L12 TaRh3, iron substitutional on rhodium (FeRh), 1 in 24 by DFT (r2SCAN) → density of states N(E) averaged over approximately EF ± 0.4 eV 0.549 states/eV per atom, spin polarisation of the electronic states near the Fermi level 4.81 %, total spin moment ms of the cell 2.302 μB, maximum atom-resolved spin moment 2.701 μB
Sc4Ga3Ge in Pmm2, neutral Sc vacancy (next to 6 Ga and 1 Ge), 32-atom cell by HISS → density of states N(E) averaged over approximately EF ± 0.4 eV 0.504 states/eV per atom
CaSc2Zn9 in C2/m, neutral zinc-on-scandium antisite (ZnSc), 36-atom cell by DFT (r2SCAN) → density of states N(E) averaged over approximately EF ± 0.4 eV 0.447 states/eV per atom
ScHfZr2 in P4/mmm, neutral vacancy on the scandium sublattice (VSc), 32-atom cell by DFT (r2SCAN) → density of states N(E) averaged over approximately EF ± 0.4 eV 1.349 states/eV per atom
PdAl2 in Fm-3m, cobalt substitutional on aluminum (CoAl), 1 in 16 by DFT (PBEsol) → density of states N(E) averaged over approximately EF ± 0.4 eV 0.453 states/eV per atom, spin polarisation of the electronic states near the Fermi level -11.67 %, total spin moment ms of the cell 0.640 μB, maximum atom-resolved spin moment 0.908 μB
Pt5AlSi in P4/mmm, gallium substitutional on aluminum (GaAl), 1 in 4 by DFT (r2SCAN) → density of states N(E) averaged over approximately EF ± 0.4 eV 0.428 states/eV per atom
ZrIrSn in P-62c, Pt substituting for Ir (10-fold site), 1 in 12 by r2SCAN+rVV10 → density of states N(E) averaged over approximately EF ± 0.4 eV 0.319 states/eV per atom
In2TeSe in R-3m by DFT (r2SCAN) → density of states N(E) averaged over approximately EF ± 0.4 eV 0.462 states/eV per atom
TiNbWN3 in P3m1, neutral titanium-on-tungsten antisite (TiW), 24-atom cell by LAK → density of states N(E) averaged over approximately EF ± 0.4 eV 0.316 states/eV per atom
Nb2Ru3Ni3Al4 in P1, neutral ruthenium-on-nickel antisite (RuNi) (site 2 of 3), 36-atom cell by optPBE-vdW → density of states N(E) averaged over approximately EF ± 0.4 eV 0.553 states/eV per atom
La3TiPd12 in P4/mmm, neutral vacancy on the palladium sublattice (VPd) (site 1 of 5), 32-atom cell by DFT (PBEsol) → density of states N(E) averaged over approximately EF ± 0.4 eV 0.299 states/eV per atom
CuFeCoGe2 in Pmma by DFT (PBEsol) → density of states N(E) averaged over approximately EF ± 0.4 eV 0.662 states/eV per atom, modulus of rigidity (Hill average) 97.64 GPa, isotropic Young's modulus in the Voigt–Reuss–Hill (VRH) scheme 250.2 GPa, isotropic Poisson ratio (VRH) 0.281
Mn3GeC in Pm-3m by DFT (r2SCAN) → density of states N(E) averaged over approximately EF ± 0.4 eV 0.503 states/eV per atom, spin polarisation of the electronic states near the Fermi level -46.89 %, maximum atom-resolved spin moment 3.344 μB
Co2NiGa3 in P4/mmm by DFT (PBEsol) → density of states N(E) averaged over approximately EF ± 0.4 eV 0.550 states/eV per atom
CrAl3 in I4/mmm, molybdenum substitutional on chromium (MoCr), 1 in 8 by HISS → density of states N(E) averaged over approximately EF ± 0.4 eV 0.200 states/eV per atom, spin polarisation of the electronic states near the Fermi level -8.08 %, total spin moment ms of the cell 1.542 μB, maximum atom-resolved spin moment 3.766 μB
ZrNi4Ga in F-43m, neutral vacancy on the gallium sublattice (VGa), 24-atom cell by hybrid DFT (HSE06) → density of states N(E) averaged over approximately EF ± 0.4 eV 0.560 states/eV per atom